DFT results

HSE06 run on MgTiTa in P4/nmm, (110) surface, 4.6 Å film finished: work function Φ = 3.93 eV
r²SCAN run on SrMg2In6(100) in Immm, no. 71, film thickness 8.9 Å finished: work function Φ = 3.84 eV
PBEsol run on TaFe2Pt in I-4m2, (100) surface, 3.7 Å film finished: work function Φ = 4.43 eV
PBEsol run on CeRuSi3(100) in I4mm, no. 107, film thickness 8.3 Å finished: work function Φ = 4.17 eV